Calculated properties

Hf2Sn [I4/mmm] (+3% biaxial strain in the (001) plane, other dimensions held) was studied in MACE-MPA-0 (machine-learned potential), where its energy relative to the unstrained structure equals 25.92 meV/atom and its average in-plane stress (tensile positive) equals 5.857 GPa.